DFT results

We ran PBEsol on r²SCAN+rVV10 geometries on a freestanding ZrO₂ membrane with (100) faces and 8 cation layers, derived from the tetragonal P42/nmc polymorph (orientation given for a 3.6 × 3.6 × 5.2 Å bulk cell, each surface carrying 4 adsorbed H₂O per 37 Å²) (remark: not checked against measurements; some molecules are loosely bound and turn easily; sensitive to the arrangement of H) and found that its magnitude of the vacuum potential step across the slab is 0.01 eV.
When an unsupported (110) nanosheet comprising 8 cationic layers of orthorhombic Pca21-HfO₂ (polar along c, each face carrying 4 H₂O per 36 Å² surface cell) is calculated with r²SCAN+rVV10 (remark: not checked against measurements; some molecules are loosely bound and turn easily; sensitive to the arrangement of H), the magnitude of the vacuum potential step across the slab is 0.00 eV and the change in ionization potential relative to the bare film (from the bulk VBM, averaged over both surfaces) is 0.52 eV.
When a freestanding Hf₀.₅Zr₀.₅O₂ membrane with (101) faces and 5 cation layers, derived from the tetragonal P42/nmc polymorph (3.6 x 3.6 x 5.2 Å reference cell for hkl, interleaved Hf and Zr planes, top and bottom surfaces each with 6 H₂O adsorbed per 45 Å² cell) is calculated with r²SCAN on r²SCAN+rVV10 geometries (remark: not checked against measurements; some molecules are loosely bound and turn easily; sensitive to the arrangement of H), the magnitude of the vacuum potential step across the slab is 0.07 eV.